Computed values

Task: estimate the r2SCAN+SOC result for Hf$_4$AuCu$_2$Ga in R$\bar{3}$m.
Answer: E$_f$ -0.28 eV/atom

Q: What does DFT (LDA) give for CrAs$_2$Se$_6$ in R3 (remark: doubtful: it includes the strain energy of another functional's geometry)?
A: The E$_f$ is 0.04 eV/atom.

Task: estimate the PET-OMat-S (machine-learned potential) result for Pd$_2$CdAuZn in Cmcm.
Answer: E$_f$ -0.41 eV/atom

Task: estimate the rev-vdW-DF2 result for NiAgMn$_3$ in Cm (remark: doubtful: it includes the strain energy of another functional's geometry).
Answer: E$_f$ 0.36 eV/atom

Q: What does DFT-PBEsol give for CuAgAsO3 in Pc?
A: The E$_f$ is -0.69 eV/atom.

Task: estimate the mBEEF result for IrNTe in P21/c.
Answer: E$_f$ 0.34 eV/atom

Task: estimate the DFT (r2SCAN) result for NbZrInC in P$\bar{3}$m1.
Answer: E$_f$ -0.70 eV/atom

Q: What does WC give for Ni$_2$AgCu$_6$Sn$_3$ in Imm2 (remark: doubtful: it includes the strain energy of another functional's geometry)?
A: The E$_f$ is 0.03 eV/atom.

Q: What does SevenNet-0 (machine-learned potential) give for CaTiGe$_2$O$_7$ in C2?
A: The E$_f$ is -2.38 eV/atom.

Q: What does DFT (r2SCAN) give for La$_2$CoAg in P2$_1$/m?
A: The E$_f$ is -0.12 eV/atom.

Q: What does DFT (LDA) give for CaCu$_2$Zn$_3$O$_6$ in P31m (remark: doubtful: it includes the strain energy of another functional's geometry)?
A: The E$_f$ is -1.57 eV/atom.

Task: estimate the rev-vdW-DF2 result for ZrHfSe4 in P2/m.
Answer: E$_f$ -1.36 eV/atom

Q: What does WC give for CaGa$_2$Se$_2$Te$_2$ in Cccm?
A: The E$_f$ is -0.82 eV/atom.

Q: What does DFT (LDA) give for ordered Cd$_{0.125}$Mg$_{0.875}$O in P3m1 (remark: doubtful: it includes the strain energy of another functional's geometry)?
A: The E$_f$ is -2.50 eV/atom.

Q: What does OFR2 give for InAl$_2$AsSb$_2$ in Cm (remark: doubtful: it includes the strain energy of another functional's geometry)?
A: The E$_f$ is -0.27 eV/atom.

Task: estimate the DFT (r2SCAN) result for Ru2Ni9As in P4/mmm.
Answer: E$_f$ 0.09 eV/atom

Task: estimate the hybrid DFT (HSE06) result for ScTi$_3$Bi$_2$P$_2$ in P3m1 (P3m1 atomic arrangement with 26% mixed pairs) (remark: doubtful: it includes the strain energy of another functional's geometry).
Answer: E$_f$ -0.93 eV/atom

Task: estimate the DFT (r2SCAN) result for HfGaB4 in Immm.
Answer: E$_f$ -0.26 eV/atom

Task: estimate the DFT (r2SCAN) result for Sn4Se3Te in Cmmm.
Answer: E$_f$ -0.36 eV/atom

Task: estimate the SCAN+rVV10 result for Sr$_2$TiRuO$_6$ in Fm$\bar{3}$m.
Answer: E$_f$ -2.90 eV/atom

Task: estimate the r2SCAN+D3(BJ) result for Pb$_4$H$_6$Cl$_{10}$Si$_4$ in P$\bar{1}$.
Answer: E$_f$ -0.50 eV/atom

Task: estimate the DFT-PBEsol result for Co$_7$Ir in P$\bar{6}$m2.
Answer: E$_f$ 0.01 eV/atom

Task: estimate the mBEEF result for W$_2$NbSe$_6$ in Cm (remark: doubtful: it includes the strain energy of another functional's geometry).
Answer: E$_f$ -0.56 eV/atom

Q: What does MACE-MPA-0 (machine-learned potential) give for Hf$_3$Pt in Pm$\bar{3}$n?
A: The E$_f$ is -0.52 eV/atom.